First-principles data

At the r2SCAN+rVV10 level, W(NtBu)2(NMe2)2 adsorbed on bare W(110) (adsorbed as the whole molecule, 0.67 per square nanometre) (remark: partly dissociated, with a bond stretched by over 18%; at best metastable, as a reacted form is lower in r2SCAN+rVV10) shows a deformation energy of the surface of 0.96 eV, a deformation energy of the adsorbate of 7.03 eV, an interaction energy of the deformed adsorbate and surface of -13.05 eV and a nonlocal dispersion term of the adsorption energy of -1.77 eV.
At the HSE06 ΔSCF on r2SCAN+rVV10 geometries level, a C atom (in a molecule with no bond to the surface; bonded to H, 2 C and Hf; one of 10 alike) of intact adsorbed HfCp2Cl2 on SiO₂ (amorphous, 4.1 surface OH per nm²) (adsorbate coverage of 0.69 per nm²) (remark: its lab check passed, but had no case like this; one small patch, and a learned potential made the glass; the surface is metastable, as it has a lower form) shows a core-level C 1s binding energy (from the vacuum level of the adsorbate-free surface, calibrated to one measured line) of 290.14 eV.
At the DFT-r2SCAN level, an In atom (bonded to 5 O at 2.04 to 2.22 Å) in low-density non-crystalline InGaZnO₄ (mass density 4.75 g/cm³) (undefected host, quenched structure no. 5) (remark: such values missed their lab check, which had only other elements; a learned potential made the glass) shows a quadrupole coupling C_Q of ¹¹⁵In of 140 MHz and a field-gradient asymmetry η of 0.68.
At the PBEsol + Landauer transport level, the O-decorated (0001) Σ7 twist GB in HCP Ru (interstitially segregated, 0.75 solute atoms per square nanometre) (remark: the same calculation in r2SCAN missed its lab check on pure metals' clean boundaries; the solute changed the boundary's structure; may not be converged) shows a specific resistance added to the clean boundary's of -0.022 fΩ m², a specific resistance of 0.603 fΩ m², a mean electron reflection probability of 50.3 % and a Landauer conductance per area of 0.8332 ×10¹⁵ S/m².
According to one-shot HSE06 on r2SCAN+rVV10 orbitals and geometries, a free-standing (100) film of 6 cation layers cut from antipolar orthorhombic (Pbca) HfO2 (indexed on a 10.0 × 5.2 × 5.0 Å cell, 2×1 cell, bare) (remark: not checked against measurements) has a surface energy (mean of both faces) of 1.76 J/m², an energy relative to the bulk monoclinic (P21/c) phase of 538.9 meV per cation and an energy of the crystal that it was cut from relative to the bulk monoclinic (P21/c) phase of 56.9 meV per cation.
According to HSE06-D3//r2SCAN+rVV10, atomic N adsorbed on bare Si(100), with buckled dimers (p(2×2)) (coverage 0.85 per nm²) (remark: the same calculation in r2SCAN+rVV10 missed its lab check) has an adsorption energy (negative if bound) of -5.12 eV and an adsorption energy (against half a free N2 molecule) of -0.22 eV.
At the transition-state theory on r2SCAN+rVV10 level, the reaction HfCp(NMe2)3 → C11H22HfN3* + H* (by C-H scission; HfCp(NMe2)3 = (cyclopentadienyl)tris(dimethylamido)hafnium) at a full inhibitor layer of pyrrole (bound by pyrrole → C4H4N* + ½ H2; 4.0 per nm²), less one molecule per cell, on pristine Cu(111) (supercell area 1.48 nm², p_gas = 10 Pa) (remark: not checked against measurements; a product has no bond to the surface, and might desorb; with estimated vibrations) shows a log10 of the reverse rate constant in s⁻¹ (250 °C) of 10.9.
At the r2SCAN+rVV10 level, the reaction [C5H7O2]* + Mo(CO)6 → [C5H7O2]Mo(CO)5* + CO at a full inhibitor layer of acetylacetone (enol) (bound by Hacac + NH2* → C5H7O2* + NH3; 3.4 per nm²), less one molecule per cell, on amorphous Si₃N₄ film surface with NH₂ and NH site densities of 4.3 and 4.3 nm⁻², respectively (1.16 nm² periodic slab model) (remark: not checked against measurements; its edge-sharing tetrahedra may be unusually reactive; one patch of a glass that a learned potential made; the slab has a lower form) shows a reaction energy (from the separated reactants to the adsorbed products) of -0.08 eV and a reaction energy (from the separated reactants to the separated products) of 0.08 eV.
At the a mean-field microkinetic model on optB88-vdW//rev-vdW-DF2 (worse than guessing on published processes) level, thermal ALD of Mo3Si on Si-terminated Mo3Si(110) from MoI4, then SiH3N(CH3)2 (doses: 10 Pa for 2 s then 100 Pa for 10 s, with 5 s purges) (remark: this model missed its lab check; growth from the precursor alone may be false; some by-products' volatility is assumed; saturation is unsure, as dense layers rebuild the surface; unlimited, CVD-like growth from an endless supply of gas, off the film's composition, with solid C favoured) shows a net Mo growth per cycle (300 °C) of 130 atoms/nm², a net Si growth per cycle (300 °C) of 250 atoms/nm², a net Mo growth per cycle (400 °C) of 2300 atoms/nm² and a net Si growth per cycle (400 °C) of 4600 atoms/nm².
At the rev-vdW-DF2 level, Zn(C2H5)2 adsorbed on Ir(111) precovered with 15.5 Zn per nm² (1.03 nm² cell) shows a net Bader charge on the adsorbate of -0.13 e, a work function change on adsorption of -0.14 eV and a highest harmonic wavenumber of the adsorbate of 2984 cm-1.
According to RPBE//rev-vdW-DF2, the reaction Mo(acac)2* + O* → Mo(acac)* + CH3C(O)2CHC(CH3)O* on Mo(321) (acac: acetylacetonate) (remark: this method puts whole depositions too far uphill) has a reaction energy (each species adsorbed separately) of -0.07 eV.
At the DFT-r2SCAN level, an H atom (neighbours Ga at 1.58 Å (which has 3 O), In at 2.20 Å (5 O); nearest O at 2.69 and 2.73 Å) at an O vacancy holding one H (charge 0; as H on metal; the missing O was bonded to 2 In and 1 Ga; nearest metals Ga at 1.6 Å, In at 2.2 Å, In at 2.7 Å, Ga at 3.1 Å and Ga at 3.4 Å) in amorphous indium gallium oxide with an atomic In:Ga ratio of 1:2 (remark: not checked against measurements; a learned potential made the glass; this form is never the stable one in HSE06) shows an isotropic ¹H hyperfine coupling of 33.1 MHz, a principal ¹H hyperfine value (smallest in size) of 30.0 MHz, a principal ¹H hyperfine value (middle in size) of 31.4 MHz and a principal ¹H hyperfine value (largest in size) of 37.9 MHz.
According to optB86b-vdW on r2SCAN geometries, tin substituting for silicon (Sn_{Si}) in CoSi₂ (cobalt silicide) (space group Fm3̄m, No. 225) (remark: not checked against measurements) has a solution energy (against bulk Sn and bulk Si) of 1.65 eV.
According to harmonic transition-state theory on RPBE//rev-vdW-DF2, the decomposition of chemisorbed or physisorbed Ti(NH)Br₂ to surface-bound Ti(NH)Br and Br on N/Ti-terminated TiN(100) has a log10 of the forward rate constant in s⁻¹ (200 °C) of 1.9, a log10 of the forward rate constant in s⁻¹ (300 °C) of 3.8, a log10 of the forward rate constant in s⁻¹ (400 °C) of 5.1 and a log10 of the backward rate constant in s⁻¹ (300 °C, per site at unit coverages) of 10.1.
According to transition-state theory on optB88-vdW//r2SCAN+rVV10, HfCl4 adsorbed on a full inhibitor layer of butylphosphonic acid (bound by BuPO3H2 + OH* → PC4H10O3* + H2O; 3.4 per nm²), less one molecule per cell, on a-MoO₃ surface (4.1 OH nm⁻²) representing the native oxide of molybdenum (1.46 nm² periodic slab model) (remark: not checked against measurements; one patch of a glass that a learned potential made; the reference layer relaxed to a lower form; with estimated vibrations) has a Arrhenius activation energy of molecular desorption (250 °C) of 1.37 eV, a log10 of the rate constant of molecular desorption in s⁻¹ (150 °C) of 1.4, a log10 of the rate constant of molecular desorption in s⁻¹ (250 °C) of 4.6 and a log10 of the rate constant of molecular desorption in s⁻¹ (350 °C) of 6.7.
At the DFT (LDA) level, wurtzite Al₀.₈₃Sc₀.₁₇N containing 12.5 at.% lanthanum relative to total cations (fully relaxed Al₃₄Sc₈La₆N₄₈ supercell, one special quasi-random structure) (remark: not checked against measurements) shows a lattice constant a of 3.274 Å and a lattice constant c of 5.073 Å.
At the DFT-HSE06 level, a hafnium vacancy (V_{Hf}) in Hf1 O4 Si1 (space group I4₁/amd, No. 141) (charge -3, spin 1/2, about Cs symmetry, nucleus: O with 1 Si at 1.69 Å and 1 Hf at 2.35 Å, with the most spin) (remark: this charge is never the stable one) shows a principal ¹⁷O hyperfine value (smallest in size) of 89.6 MHz, a principal ¹⁷O hyperfine value (middle in size) of 92.9 MHz, a principal ¹⁷O hyperfine value (largest in size) of -299 MHz and a core-polarization part of the isotropic ¹⁷O hyperfine coupling of 110 MHz.
At the r2SCAN-D4//ωB97X-D3(BJ) level, the gas-phase dissociation Al(iBu)Cl2 → Al(iBu)Cl + Cl (remark: not checked against measurements) shows a bond dissociation energy at 0 K of 5.01 eV.